DFT results

| Formula | System | Theory | min. Pt-O distance (centre to ligand) [Å] | Longest center-to-ligand Pt–O distance [Å] | Smallest O–Pt–O bond angle [deg] | Maximum bond angle θ(O-Pt-O) [deg] |
|---|---|---|---|---|---|---|
| gaseous PtO(OH)2 | name: dihydroxooxoplatinum | ωB97X-D3(BJ) | 1.714 | 1.862 | 117 | 126 |
| gaseous PtO(OH)2⁻ | doublet, anion of: dihydroxooxoplatinum | ωB97X-D3(BJ) | 1.768 | 2.005 | 76 | 148 |
| gaseous PtO3⁺ | doublet, cation of: platinum trioxide | ωB97X-D3(BJ) | 1.711 | 1.735 | 113 | 124 |